DFT results

formula & symmetry & case & method & remark & result \\
\hline
Sr2Zr3O8 & C2/m & F on O's site, site 8j at 0.1 0.22 0.89 & r²SCAN with HSE06 band edges & further charges may be stable & emission width at 300 K (hole capture at charge 0) 0.67 eV \\
ZnGaAlO4 & Imma & Eu on Zn's site & r²SCAN with HSE06 band edges & - & emission width at 300 K (hole capture at charge 0) 0.60 eV \\
MgSO4 & Cmcm & O vacancy, site 8g at 0.23 0.46 0.25 & r²SCAN with HSE06 band edges & further charges may be stable & emission width at 300 K (electron capture at charge +1) 1.03 eV \\
GaAl3N4 & #31 & missing gallium atom (VGa) & r²SCAN with HSE06 band edges & - & emission width at 300 K (electron capture at charge -2) 0.57 eV \\
PdSe2 & P21/c & I on Se's site & r²SCAN+rVV10 with HSE06 band edges & - & emission width at 300 K (electron capture at charge +1) 0.25 eV \\
calcite-type ScBO3 & - & beryllium-for-boron substitution (BeB) & r²SCAN with HSE06 band edges & further charges may be stable & emission width at 300 K (electron capture at charge 0) 0.78 eV \\
Hf3O3N2 & #63 & carbon-for-nitrogen substitution (CN) & r²SCAN with HSE06 band edges & - & emission width at 300 K (electron capture at charge 0) 0.57 eV \\
ZrO2 & Pca21 & Mo on Zr's site & DD-RSH-CAM & further charges may be stable & emission width at 300 K (electron capture at charge +1) 0.71 eV \\
Ca2BiF & #14 & carbon-for-bismuth substitution (CBi) & r²SCAN+rVV10 with HSE06 band edges & further charges may be stable & emission width at 300 K (electron capture at charge 0) 0.35 eV \\
monoclinic Ba2TiO4 & - & chromium-for-titanium substitution (CrTi) & r²SCAN with HSE06 band edges & Its formation energy is below zero at every Fermi level, so either the crystal takes up this defect in bulk, or a competing phase that would limit it isn't listed & emission width at 300 K (electron capture at charge +1) 0.72 eV \\
Li8PbO6 & R-3 & interstitial O & r²SCAN with HSE06 band edges & - & emission width at 300 K (hole capture at charge -2) 0.65 eV \\
YBiSe3 & P21/m & V on Y's site & r²SCAN+rVV10 with HSE06 band edges & - & emission width at 300 K (electron capture at charge 0) 0.31 eV \\
CaSc2TiO6 & #146 & hydrogen at an interstitial site (H_i) & r²SCAN with HSE06 band edges & - & emission width at 300 K (hole capture at charge 0) 0.69 eV \\
berndtite (SnS2) & #164 & antisite sulfur on the tin sublattice (SSn) & r²SCAN+rVV10 with HSE06 band edges & further charges may be stable & emission width at 300 K (electron capture at charge +1) 0.30 eV \\
OsSbSe & P21/c & Br on Se's site & r²SCAN with HSE06 band edges & further charges may be stable & emission width at 300 K (hole capture at charge 0) 0.25 eV \\
beta-Ga2O3 & C2/m & Mo on Ga's site, site 4i at 0.09 0 0.29 & DFT-HSE06 & further charges may be stable & emission width at 300 K (electron capture at charge +3) 0.77 eV \\
SrGeTeO6 & P312 & interstitial H & r²SCAN with HSE06 band edges & - & emission width at 300 K (hole capture at charge -1) 0.69 eV \\
BaSr3F8 & #221 & hydrogen at an interstitial site (H_i) & r²SCAN with HSE06 band edges & - & emission width at 300 K (hole capture at charge -1) 0.75 eV \\
zuktamrurite (FeP2) & - & missing phosphorus atom (VP) & r²SCAN with HSE06 band edges & - & emission width at 300 K (hole capture at charge 0) 0.27 eV \\
WOF4 & #79 & hydrogen at an interstitial site (H_i) & r²SCAN+rVV10 with HSE06 band edges & further charges may be stable & emission width at 300 K (hole capture at charge 0) 0.71 eV \\
MgAs2 & #98 & missing arsenic atom (VAs) & r²SCAN with HSE06 band edges & - & emission width at 300 K (hole capture at charge -1) 0.32 eV \\
Al2SiTe & #122 & native silicon interstitial (Si_i) & r²SCAN+rVV10 with HSE06 band edges & - & emission width at 300 K (electron capture at charge +2) 0.31 eV \\
Ga2AlN3 & Imm2 & Ga vacancy & r²SCAN with HSE06 band edges & - & emission width at 300 K (electron capture at charge 0) 0.38 eV \\
BaSrO2 & #166 & missing strontium atom (VSr) & r²SCAN with HSE06 band edges & further charges may be stable & emission width at 300 K (electron capture at charge -1) 0.50 eV \\
wurtzstannite Cu2ZnSnS4 & - & antisite tin on the zinc sublattice (SnZn) & r²SCAN with HSE06 band edges & further charges may be stable & emission width at 300 K (hole capture at charge 0) 0.29 eV \\
Cu6SnWS8 & F-43m & interstitial H & r²SCAN with HSE06 band edges & - & emission width at 300 K (hole capture at charge -1) 0.20 eV \\
MgGa2GeN4 & I-42m & Ga on Ge's site & r²SCAN with HSE06 band edges & further charges may be stable & emission width at 300 K (electron capture at charge 0) 0.44 eV \\
RbBS3 & #14 & missing boron atom (VB) & r²SCAN with HSE06 band edges & further charges may be stable & emission width at 300 K (electron capture at charge 0) 0.49 eV \\
Mg2ZnO3 & #36 & nitrogen-for-oxygen substitution (NO), site 4a at 0 0.33 0.89 & r²SCAN with HSE06 band edges & - & emission width at 300 K (hole capture at charge -1) 0.56 eV \\
InAlP2 & I-42d & Al vacancy & r²SCAN with HSE06 band edges & - & emission width at 300 K (hole capture at charge -3) 0.22 eV \\
Ti2FePtSb2 & #122 & oxygen-for-antimony substitution (OSb) & r²SCAN with HSE06 band edges & - & emission width at 300 K (hole capture at charge -1) 0.19 eV \\
GaAlO3 & #155 & missing oxygen atom (VO), site 9e at 0.71 0 0.5 & r²SCAN with HSE06 band edges & - & emission width at 300 K (electron capture at charge +1) 0.80 eV \\